compound, space group, case, method, remark, result
"In₂S₃/In₂S₃ bilayer with α-In₂Se₃-type layers, octahedral sides outward and stacking sequence AcBbA BcCaB", -, "strain: +4% biaxial, stacking order: bottom → top, anions: uppercase", HSE06 on r²SCAN+rVV10 geometries, not checked against measurements, calculated band gap 1.56 eV
CH adsorbed on Rh(100), -, -, rev-vdW-DF2, -, shortest bond from adsorbate C to surface Rh 2.09 Å; C-H bond length within the adsorbate 1.11 Å
aluminum arsenide (AlAs), -, "Be-on-Al substitution neighboring an O-on-As substitution, lowest-energy configuration for each charge state", DFT (r2SCAN), not checked against measurements, "relaxation volume (charge 0) -29.6 Å³; slope of the formation energy with tensile biaxial strain in the (001) plane (charge 0) 147 meV/%; slope of the formation energy with tensile strain under uniaxial stress along [110] (charge 0, minimum over orientations) 24 meV/%; slope of the formation energy with tensile strain under uniaxial stress along [110] (charge 0, maximum over orientations) 121 meV/%"
ruthenium (Ru), "P6₃/mmc, #194", "ordered alloy with Zn substituting for 1 of 16 Ru atoms, electrically neutral P-6m2 cell of Ru₁₅Zn, tensile test along [0001], fully relaxed apart from the imposed strain", DFT (r2SCAN), "run without spin, though a magnetic state lies lower at the highest stress", "transverse strain (perpendicular to the load and to [2-1-10], at 15% tensile strain) -2.9 %; transverse strain (perpendicular to the load and to [2-1-10], at 17.5% tensile strain) -3.3 %"
bare Pd(111), -, "surface Pd atom (bonded to 9 Pd, and to C of the adsorbate; 0.1 Å above the adsorbate-free surface's top heavy atom) beside the adsorbed product of the step ZnEt2 → ZnEt* + Et*, coverage 0.95 per nm²", RPBE ΔSCF on r²SCAN+rVV10 geometries, "its lab check passed, but had no case like this; the product may have lower forms", "core-level Pd 3d5/2 binding energy (from the Fermi level, calibrated to one measured line) 335.88 eV; core-level Pd 3d5/2 binding-energy shift (relative to the substrate's own line) 0.79 eV"
gas-phase ion-pair formation e⁻ + SeMe(OSiMe3) → Se(OSiMe3)⁻ + CH3⁺ + e⁻, -, -, B2GP-PLYP-D3(BJ)//ωB97X-D3(BJ), not checked against measurements, thermochemical threshold energy at 0 K 10.28 eV
"Si(111), with one Cl on each top Si atom, then modified (Cl replaced by F: 0.9 per nm²)", -, "recoil ejection of F from the surface, kick along the outward normal to the F atom, which has 1 F-Si bond to the surface and lies 0.46 Å below the highest atom, 1.15 nm² cell at 0 K", DFT (r2SCAN), on a coarse k-mesh that may miss the band edges, calculated band gap of the slab (before the kick) 1.36 eV
first intermediate in the aqueous cleavage of the Si-C bond of SiF3-CH3 (a cluster model of a low-k organosilicate) by F⁻, -, "6 further explicit waters, etchant at 1 mol/L, associative path; at this point: adduct", ωB97M-V/SMD//B3LYP-D4, -, Si-C Wiberg bond order (bond to the leaving group) 0.79; intrinsic atomic orbital charge on the central Si 1.94 e; intrinsic atomic orbital charge on the leaving C -0.94 e
cubic yttria, -, "Zn-on-Y substitution, charge -2, spin 1/2, on the Y site with 6 O at a mean 2.28 Å, about C1 symmetry, nucleus: O with 1 Zn at 2.01 Å and 3 Y at 2.23 to 2.29 Å, 2.01 Å from the atom with the most spin", PBEsol on HSE06 geometries, this charge is never the stable one, isotropic ¹⁷O hyperfine coupling a -55.2 MHz; axial ¹⁷O hyperfine coupling b (A∥ = a + 2b) -9.71 MHz; quadrupole coupling eQVzz/h of ¹⁷O -2.30 MHz; net spin on the atom (in its Voronoi cell) 0.073 electrons
cobalt (Co), "P6₃/mmc, #194", "(11-20) cleavage, interlayer spacing 1.23 Å at the cleavage plane", RPBE on rescaled PBEsol geometries, not checked against measurements, "relaxed work of separation (both faces together, in the 1×1 cell) 4.41 J/m²; rigid work of separation (both faces together, unrelaxed) 4.58 J/m²; peak traction (in rigid separation, estimated at PBEsol's peak opening) 29.1 GPa"
non-crystalline In-Ga oxide of metal composition In:Ga = 3:1, -, "O atom (bonded to 2 In and 1 Ga; 3.41 Å from the defect) at two interstitial H from a split H2 (charge 0; as one H on metal and a hydroxyl; the metals nearest to either H are In at 1.9 Å, In at 2.4 Å, Ga at 2.4 Å, In at 2.5 Å and In at 2.9 Å)", DFT (r2SCAN), such values missed their lab check; a learned potential made the glass, quadrupole coupling C_Q of ¹⁷O 5.00 MHz; field-gradient asymmetry η 0.09
scission of the germanium–oxygen bond in Ge(OH)F₂-OSiH₃ (a molecular model for the oxide of SiGe) by HCl in water, -, "1 M pre-complexed etchant, +3 explicit H2O, associative route", ωB97M-V/C-PCM//B3LYP-D4, this method missed its lab check, "Gibbs energy of the reactant complex relative to the separated reactants (25 °C) 29.5 kJ/mol; Gibbs energy of the first transition state relative to the separated reactants (Ge-Cl forms, 25 °C) 30.0 kJ/mol; Gibbs energy of the first intermediate relative to the separated reactants (adduct, 25 °C) -4.7 kJ/mol; Gibbs energy of the second transition state relative to the separated reactants (Ge-O forms and H transfer, 25 °C) 10.3 kJ/mol; Gibbs energy of the second intermediate relative to the separated reactants (adduct, 25 °C) -22.3 kJ/mol; Gibbs energy of the third transition state relative to the separated reactants (2 H transfers, 25 °C) 3.9 kJ/mol"
"Y,Nb co-doped antipolar orthorhombic Pbca HfO₂ with 6.25% Y and 6.25% Nb on the cation sites", -, "-2% biaxial strain relative to the polar phase's (001) plane, lowest-energy orientation for this phase, one Hf₂₈Y₂Nb₂O₆₄ SQS cell", DFT (PBEsol), not checked against measurements, calculated band gap (counting any defect levels) 3.15 eV
4H-silicon carbide, "P6₃mc, #186", "Mg-on-Si substitution neighboring a Mg-on-Si substitution, hexagonal and quasi-cubic Si sites, net spin 2 μB at charge 0 and 3 μB at charge -1, metastable configuration at charge -1", HISS, "the spin is unsure; may be a broken-symmetry spin state; from an extrapolated curve; such barriers missed their lab check, and real ones can be far lower", classical capture barrier from the configuration-coordinate curves (hole capture at charge -1) 0.24 eV
"Si-C scission of Si(OH)₃-C₆H₅ by undissociated HF in water, modelling a low-k film before or after plasma exposure", -, "microsolvated by 3 additional H2O, c(etchant) = 1 mol/L, direct path without an adduct", ωB97M-V/SMD//B3LYP-D4, this method missed its lab check; the change with temperature is unreliable, "Gibbs energy barrier at 80 °C (largest rise from the reactants or any minimum reached first) 136.2 kJ/mol; log10 of the Eyring rate per bond in s⁻¹ (80 °C, 1 mol/L of etchant) -7.3"
gaseous Si(OEt)3, -, name: triethoxosilicon, G0W0@ωB97X-D3(BJ)//ωB97X-D3(BJ), not checked against measurements, "binding energy of occupied level 19 (counted from the highest, with levels of like energy grouped) 24.1 eV; binding energy of occupied level 20 (counted from the highest, with levels of like energy grouped) 30.7 eV; binding energy of occupied level 21 (counted from the highest, with levels of like energy grouped) 31.4 eV"